DFT results

At the r²SCAN level, Ti at the (221)[1-10] Σ9 STGB of fcc Cu (1.3 at/nm² of solute) (remark: this method missed its lab check) shows a segregation energy from its most stable site in bulk Cu (negative if bound) (most stable site) of -0.23 eV.